Simulation summary

AlMgY in P6̄2m | HSE06 + SOC | S (undoped, 300 K) -10 μV/K | S (undoped, 600 K) -19 μV/K | S (undoped, 900 K) -22 μV/K
CaGe₃S₄ in Cmcm | HSE06 + SOC | S (undoped, 600 K) 182 μV/K | S (undoped, 900 K) 117 μV/K